Simulation summary

Compound; Symmetry; Case; Theory; Remark; Result
tetragonal (P42/nmc) Hf0.5Zr0.5O2 with Y on 6.25% of the cation sites and W on 3.12% of the cation sites; -; stress-free, one quasi-random Zr15Hf14Y2WO64 cell; PBEsol; not checked against measurements; "shortest edge of the pseudocubic cell 5.072 Å; middle edge of the pseudocubic cell 5.093 Å; longest edge of the pseudocubic cell 5.165 Å"
palladium (111) surface, bare before adsorption, with 11.4 × 10¹⁴ Br atoms/cm² adsorbed; -; 0.79 nm² supercell; r²SCAN+rVV10; "a rebuilt layer, which a real surface needn't reach; its electronic state is in doubt; r2SCAN+rVV10's magnetism here may be an artefact"; "mean Bader charge before the modification (surface Pd bonded to 2 Br of the added atoms) -0.04 e; mean Bader charge after the modification (surface Pd bonded to 2 Br of the added atoms) 0.14 e; mean length of the intact back bonds to Pd before the modification (surface Pd bonded to 2 Br of the added atoms) 2.754 Å; mean length of the intact back bonds to Pd after the modification (surface Pd bonded to 2 Br of the added atoms) 2.766 Å"
reaction Al(dmap)(CH3)2* → Al(dmap)(CH3)* + CH3* on Al-terminated θ-CuAl2(001) precovered with 3.3 dmap per nm²; -; 1.83 nm² cell, dmap: 1-dimethylamino-2-propoxide; harmonic transition-state theory on r²SCAN+rVV10//rev-vdW-DF2; "the same calculation in rev-vdW-DF2 missed its lab check on clean surfaces' barriers; the surface itself rearranges; the layer rearranges into a higher form than its reference, and a lower one may exist"; "log10 of the forward rate constant in s⁻¹ (200 °C) -11.2; log10 of the forward rate constant in s⁻¹ (300 °C) -7.4; log10 of the forward rate constant in s⁻¹ (400 °C) -4.8; log10 of the backward rate constant in s⁻¹ (300 °C, per site at unit coverages) 3.3; log10 of the reaction probability per collision from the gas (300 °C, if the layer doesn't block it) -19.9"
aqueous conversion of [Sr(C3H2O4)(H2O)7] (square antiprismatic, singlet, ligand bound by 1 carboxyl O) to [Sr(C3H2O4)(H2O)6] (capped trigonal prismatic, singlet, ligand bound by 1 carboxyl O); -; "balanced by liquid water; ligand, in any protonation state: malonate"; LC-ωPBE-D3(BJ)/SMD//B3LYP-D4 with no outer waters; not checked against measurements; standard Gibbs energy change at 25 °C 0.2 kJ/mol
adsorbate-free Co(0001); -; "surface Co atom (bonded to 9 Co, and to Cl of the adsorbate; 0.2 Å above the adsorbate-free surface's top heavy atom; one of 3 alike) beside intact adsorbed AlCl3, adsorbed at a surface density of 1.19 × 10¹⁴ per cm²"; RPBE ΔSCF on r²SCAN+rVV10 geometries; "its lab check passed, but had no case like this; its calibration, in a metal, may not carry over; at best metastable, as a reacted form is lower; about the mean of a spin-split line"; core-level Co 2p3/2 binding energy (from the Fermi level, calibrated to one measured line) 778.09 eV
(0001) surface of β-Si3N4 terminated by NH2 (6.0 nm⁻²) and NH (6.0 nm⁻²); -; "etch step (*N)2Si(OH)2 + HF(g) → (*N)SiF(OH)2 + *NH (HF breaking the Si-N back bond; once the site has reacted with 1 H2O; the site also has a dative bond to *NH2), cell area 1.50 nm²"; transition-state theory on HSE06-D3(BJ)//r²SCAN+rVV10 with a ωB97M-V cluster correction; "r2SCAN+rVV10 missed its lab check on barriers; a higher saddle may lie on the way; a lower path may exist; includes the relief of any strain from the step before"; "log10 of the rate of crossing the barrier in s⁻¹ (from the gas at 1 Torr, per free site, 250 °C) -3.1; log10 of the rate of crossing the barrier in s⁻¹ (from the gas at 1 Torr, per free site, 600 °C) -0.7; log10 of the rate constant of crossing the barrier in s⁻¹ (from the adsorbed state, 25 °C) -9.4; log10 of the rate constant of crossing the barrier in s⁻¹ (from the adsorbed state, 250 °C) 0.1; log10 of the rate constant of crossing the barrier in s⁻¹ (from the adsorbed state, 600 °C) 5.1"
a-InGaZnO4 cooled at a rate of 3 × 10¹² K/s; -; "H atom (neighbours Zn at 1.57 Å (which has 3 O), Zn at 1.80 Å (3 O); nearest O at 2.19 and 2.84 Å) at an O vacancy holding one H (charge 0; as H on metal; the missing O was bonded to 2 In and 1 Zn; nearest metals In at 1.9 Å, In at 2.1 Å, Zn at 2.1 Å, Ga at 3.3 Å and Zn at 3.4 Å)"; LAK on r²SCAN geometries; "a learned potential made the glass; it may ionize in a larger cell; this form is never the stable one in HSE06"; net s spin on the atom (in its PAW sphere) 0.019 electrons
Br-adsorbed GaAs(110) (θ = 11.8 Br/nm², initially adsorbate-free surface); -; 1.35 nm² supercell; RPBE//r²SCAN+rVV10; "a rebuilt layer, which a real surface needn't reach; r2SCAN+rVV10 missed its lab check on level shifts"; shift of the vacuum level from the unmodified surface (against the potential deep in the slab) 0.78 eV
antipolar o-Hf0.5Zr0.5O2 (Pbca) with 3.12% Be cation substitution compensated by 1.56% vacancies on the O sublattice; -; in-plane lattice fixed to the polar phase's (111) plane at 0% biaxial strain, most stable orientation of this phase, one Zr16Hf15BeO63 special quasirandom structure; PBEsol; not checked against measurements; "shortest edge of the pseudocubic cell 5.017 Å; middle edge of the pseudocubic cell 5.075 Å; longest edge of the pseudocubic cell 5.243 Å"
O in-diffusion at Ni/Si-terminated NiSi(010); -; with b < a < c, the weakest-bound member of an adsorbed layer of O at 10.4 atoms/nm² (6 per cell), the others staying on the surface, from the most stable site in the first 2.15 Å beneath the surface to the most stable site 2.15–4.3 Å beneath it; rev-vdW-DF2 + harmonic transition-state theory; "not checked against measurements; a whole plane shifted sideways, so it may depend on the slab's size; metastable, as a structure with another adatom moved lies lower"; "log10 of the rate constant in s⁻¹ (200 °C) -8.4; log10 of the rate constant in s⁻¹ (300 °C) -4.7; log10 of the rate constant in s⁻¹ (400 °C) -2.1"
NiCl2 on Al-terminated Ni2Al3(10-11); -; -; detailed balance with unit sticking on RPBE//rev-vdW-DF2; the same calculation in rev-vdW-DF2 missed its lab check on binding energies; "log10 of the desorption rate constant in s⁻¹ (200 °C) -31.0; log10 of the desorption rate constant in s⁻¹ (300 °C) -22.7; log10 of the desorption rate constant in s⁻¹ (400 °C) -16.9"
amorphous InZnO_x (In/Zn = 1/5); -; O atom (bonded to 4 Zn at 1.96 to 2.08 Å) (the lower in coupling of 2 such), defect-free quenched configuration #5; r²SCAN with semicore states; "such values missed their lab check; a learned potential made the glass"; quadrupole coupling C_Q of ¹⁷O -3.44 MHz
(La, Li) co-doped CaTiO3 perovskite (1 La and 1 Li on Ca sites per 8 f.u.); -; lowest-energy ordering sampled, stress-free Pm structure; r²SCAN+rVV10; not checked against measurements; "mean bond length of Ca 2.472 Å; shortest bond of Ca 2.310 Å; effective coordination number of Ca 7.8; largest displacement of Ca from its ideal site 0.32 Å; mean bond length of La 2.510 Å; shortest bond of La 2.391 Å"
PtAl2; Fm-3m, No. 225; CaF2 prototype, tensile axis ∥ [100], constant hydrostatic P = 4 GPa, other σij relaxed, σ = ε = 0 under pressure alone; r2SCAN; past the first instability in r2SCAN; "transverse strain (perpendicular to the load and to [010], at 10% tensile strain) -3.8 %; transverse strain (perpendicular to the load and to [010], at 12.5% tensile strain) -4.8 %; transverse strain (perpendicular to the load and to [010], at 15% tensile strain) -5.6 %; transverse strain (perpendicular to the load and to [010], at 17.5% tensile strain) -6.5 %; transverse strain (perpendicular to the load and to [010], at 20% tensile strain) -7.3 %; transverse strain (perpendicular to the load and to [010], at 22.5% tensile strain) -8.0 %"
alpha-Ga2O3; R-3c; C on O's site, charge -1, 1 unpaired electron, no free-carrier scattering, 1e20 defects/cm³; r²SCAN + T-matrix and Boltzmann transport; "this method missed its lab check on dopants that give free carriers; the defect's scattering is probably a little low; leaves out scattering by the defect's spin or reorientation; the change in the bonds probably reaches beyond the atoms calculated"; "mean phonon-defect scattering rate from the force-constant change alone (1.5 THz) 0.50 ns⁻¹; mean phonon-defect scattering rate from the force-constant change alone (2 THz) 1.8 ns⁻¹; mean phonon-defect scattering rate from the force-constant change alone (3 THz) 31 ns⁻¹; mean phonon-defect scattering rate from the force-constant change alone (4 THz) 61 ns⁻¹; mean phonon-defect scattering rate from the force-constant change alone (6 THz) 33 ns⁻¹; mean phonon-defect scattering rate from the force-constant change alone (8 THz) 78 ns⁻¹"
cubic Y2O3; -; O_i–Ge_Y, C1 geometry, q = +1; PBEsol at r²SCAN's lattice; -; bond length O-O (at the defect) 1.464 Å
CH3CH2OH(ads) → CH2CH2OH(ads) + H(ads) on Rh(111) at a PF3 precoverage of 3.0 nm⁻²; -; supercell area of 1.01 nm²; RPBE//rev-vdW-DF2; the reactant is unbound in this method, so this means little; activation barrier from the adsorbed reactant 0.91 eV
monoclinic HfO2; P21/c; C on O's site next to Ti on Hf's site, charge -1, spin 1/2, on the O site with 4 Hf at a mean 2.20 Å, about C1 symmetry, nucleus: Hf with 6 O at 2.03 to 2.28 Å and 1 C at 2.25 Å, 2.25 Å from the atom with the most spin; PBEsol on HSE06 geometries; "hardly checked against measurements for such a metal; this charge is never the stable one; the isotropic part lacks core polarization"; "isotropic ¹⁷⁷Hf hyperfine coupling a 28.9 MHz; axial ¹⁷⁷Hf hyperfine coupling b (A∥ = a + 2b) 4.34 MHz"
Ni replacing Al at the coincidence-site interface joining the (111) face of Al3Sc to a graphene bilayer; -; preferred site, 1 solute/0.87 nm², 3:16 surface cells, twisted by 30°, graphene strained by 1.8% and 1.8% in plane; r²SCAN+rVV10; an idealized interface, with no sites tried inside the graphene; "shortest Ni-Al distance from the solute 2.75 Å; shortest Ni-Sc distance from the solute 2.91 Å; Bader charge of the Ni solute -1.18 e; Voronoi volume of the Ni solute 16.0 Å³"
reaction Ti(N(CH3)2)2Cl2* → Ti(N(CH3)2)2Cl* + Cl* on Al-terminated Al3Ti(110) precovered with 17.9 Ti per nm²; -; supercell area of 1.4 nm²; RPBE//rev-vdW-DF2; "the surface itself rearranges; the program warned about an electronic state; the layer rearranges into a lower form than its reference; the top lies below the separated reactants or products"; energy of the transition state less that on the clean surface, both relative to the gas -3.51 eV
H3O⁺-mediated Al–P bond hydrolysis in Al(OH)2(H2O)–PH2 (AlP cluster model) in aqueous solution; -; reactants plus 3 explicit H2O, etchant conc. 1 M, hydrolysis route; LC-ωPBE-D3(BJ)/SMD//B3LYP-D4; "this method missed its lab check; includes the metal's uptake of water; the metal may hold too few waters"; "Gibbs energy of the reactant complex relative to the separated reactants (25 °C) -6.8 kJ/mol; Gibbs energy of the first transition state relative to the separated reactants (2 H transfers, 25 °C) 24.1 kJ/mol; Gibbs energy of the intermediate relative to the separated reactants (with the bond whole and no new group other than water on the metal, 25 °C) -60.2 kJ/mol; Gibbs energy of the product complex relative to the separated reactants (25 °C) -79.1 kJ/mol"
HfZrO4; Pc, No. 7; Pt_Hf defect, polar orthorhombic phase, Hf and Zr in alternate (001) planes, charge -3, spin 1/2, about C1 symmetry, nucleus: O with 2 Zr at 2.05 to 2.19 Å and 1 Hf at 2.15 Å, 2.64 Å from the atom with the most spin; DD-PBE0 on HSE06 geometries; "this charge is never the stable one; the sign means little, as η is near 1"; quadrupole coupling eQVzz/h of ¹⁷O -1.30 MHz
product complex of the gas-phase ligand exchange Rh(acac)(cod) + AlH(CH3)2 → RhH(cod) + Al(acac)(CH3)2; -; "singlet; acac: acetylacetonate, cod: 1,5-cyclooctadiene"; ωB97M-V//ωB97X-D3(BJ); not checked against measurements; enthalpy at 298 K relative to the separated reactants -221.0 kJ/mol
reaction intermediate of MoO2Br2 + TiCl4 → MoO2BrCl + TiBrCl3 (ligand exchange, gas phase); -; singlet, whose only reacting bonds are the old Mo-Br and the new Mo-Cl, off the path; PW6B95-D3(BJ)//ωB97X-D3(BJ); not checked against measurements; enthalpy at 298 K relative to the separated reactants -9.8 kJ/mol